Simulation summary

Q: What does v2-sregTM give for a (001)-oriented MnGaSn surface [I4/mmm] (thickness t = 6.1 Å)?
A: The net magnetization is 1.08 μB per atom.

Q: What does MS-B86bl give for a (100)-oriented Sc3AuO6 surface [P-1] (thickness t = 9.6 Å) (remark: doubtful: it includes the strain energy of another functional's geometry)?
A: The γ_surf is 1.25 J m-2.

Task: estimate the optB88-vdW result for a Ga_Si center in RuNi3Si8 [Fmmm] (on 1 of 16 sublattice sites).
Answer: near-Fermi-level density of states (DOS, window half-width ≈ 0.4 eV) 0.267 states/eV per atom

Task: estimate the DFT (PBEsol) result for Cs2TiBr5I [I4mm].
Answer: C13 8.26 GPa, C33 15.79 GPa, C44 7.70 GPa, Voigt-Reuss-Hill Poisson ratio ν_VRH 0.271, isotropic aggregate VP 2.066 km s⁻¹ and polycrystalline shear wave velocity 1.158 km s⁻¹

Task: estimate the hybrid DFT (HSE06) result for a Cl_Se center in Sc5SeS4 [R-3m] (on 1 of 4 sublattice sites) (remark: doubtful: it includes the strain energy of another functional's geometry).
Answer: energy of substitution 0.96 eV

Q: What does DFT (r2SCAN) give for a (100)-oriented SnSe3 surface [P2_1/m] (thickness t = 16.8 Å)?
A: The CBM depth below vacuum is 4.48 eV.

Q: What does r²SCAN+rVV10 give for a 2D form of WSnS4 [Pmmn] (number of layers: 1)?
A: The cleavage energy Ecl is 0.35 J m-2.

Task: estimate the MS1 result for a (110)-oriented Pd5Ag surface [P4/mmm] (thickness t = 11.7 Å) (remark: doubtful).
Answer: near-Fermi-level density of states (DOS, window half-width ≈ 0.2 eV) 1.439 states/eV per atom

Q: What does MACE-MPA-0 (machine-learned potential) give for a (11-20)-oriented Hg3ZnSe2Te2 surface [R3m] (thickness t = 4.4 Å)?
A: The γ_surf is 0.06 J m-2.

Q: What does DFT (LDA) give for a (100)-oriented Y3Sn7 surface [Cmmm] (thickness t = 8.7 Å)?
A: The work function is 4.15 eV.

Task: estimate the DFT (r2SCAN) result for a Se_N center (6-fold site) in CaTiN2 [Pmmn] (on 1 of 16 sublattice sites).
Answer: energy of substitution 0.58 eV

Q: What does optB88-vdW give for a neutral In vacancy (site 2 of 4) in In6P5As [Pmm2] (24-atom cell, from the pure elements) (remark: doubtful: it includes the strain energy of another functional's geometry)?
A: The defect formation enthalpy ΔHf is 3.75 eV.

Q: What does r²SCAN+rVV10 give for a S_As center in Cs2GeAs2 [Ibam] (on 1 of 12 sublattice sites)?
A: The computed largest energy gap near the Fermi level is 0.512 eV and the computed energy separation between the highest filled and lowest empty states is 0.512 eV.

Task: estimate the hybrid DFT (HSE06) result for RbCuTe3 [C2/c] (remark: doubtful).
Answer: near-Fermi-level density of states (DOS, window half-width ≈ 0.2 eV) 0.201 states/eV per atom

Q: What does HISS give for stannite CuZn2InS4 [I-42m]?
A: The computed band-gap energy is 2.58 eV.

Q: What does DFT (r2SCAN) give for the (11-20) surface of TlMnSbI6 [P312] (3.8 Å film)?
A: The maximum local spin moment is 4.536 μ_B.

Task: estimate the optB88-vdW result for PdPt11Te6 [Cm] (middle dopant pair) (remark: doubtful: it includes the strain energy of another functional's geometry).
Answer: pair interaction energy (negative = attractive) 0.222 eV

Task: estimate the r²SCAN+D3(BJ) result for In4S3Se3 [Pm].
Answer: unit cell dimension a 9.712 Å, lattice constant b 3.872 Å, c lattice constant 13.64 Å, ρ_calc 5.160 g/cm³, avg. NN distance rNN 2.555 Å and lattice angle β of the conventional cell 96.34 degrees

Q: What does MACE-MPA-0 (machine-learned potential) give for Ca2SnSiO6 [C2/m]?
A: The mean atomic volume is 11.2 Å³ per atom.

Task: estimate the DFT (r2SCAN) result for K incorporated on the Rb sublattice in Rb2LiAlH6 [#225] (site fraction 1/8).
Answer: unit cell dimension a 8.040 Å, average distance from the impurity site to the 12 nearest atoms 2.804 Å and ΔV_atom/V_atom -1.059 %

Task: estimate the PET-MAD-S 1.6 (machine-learned potential) result for Zn4STe3 [I-42m].
Answer: min. optical phonon freq. at Γ (imag. as negative) 65.54 cm^-1

Task: estimate the DFT (LDA) result for the (11-20) surface of C40 NbSi2 [P6422] (6.4 Å film) (remark: doubtful).
Answer: near-Fermi-level density of states (DOS, window half-width ≈ 0.2 eV) 0.457 states/eV per atom

Task: estimate the r²SCAN+SOC result for a neutral Vac_Zn center (site 2 of 4) in Zn7Ga3 [P-1] (30-atom simulation cell) (remark: doubtful).
Answer: near-Fermi-level density of states (DOS, window half-width ≈ 0.4 eV) 0.239 states/eV per atom

Task: estimate the DFT (PBEsol) result for a Nb_Cr center in VMo2CrO6 [R3] (on 1 of 4 sublattice sites).
Answer: unit cell dimension a 4.646 Å, c lattice constant 15.75 Å, average distance from the impurity site to the 6 nearest atoms 2.084 Å and ΔV_atom/V_atom 1.978 %